[M06-SX] Pb3O4 (Pbam, orthorhombic), +1.5% biaxial strain in the (100) plane, other dimensions held: theoretical energy band gap = 2.10 eV; vs lab value: unstrained Pb3O4 (red lead, P42/mbc): band gap = 2.14 eV
[r2SCAN+SOC] La4Au2Zn3Ag3 (Fmm2, orthorhombic) (remark: doubtful: it includes the strain energy of another functional's geometry): ΔH_f = -0.53 eV per atom
[r2SCAN] CuGaSTe (I212121, orthorhombic): electron effective mass m* = 0.12 m_0
[evGW@r2SCAN] ScInN2 (R3m, rhombohedral), +0.75% uniaxial strain along [0001]: theoretical minimum direct band gap = 2.364 eV